Computed values

Cl1 Ho1 Mo1 O4 (space group C2/m) was studied in r²SCAN+rVV10 (remark: 4f moments left out), where its net magnetic moment μ equals 0.00 Bohr magnetons per atom.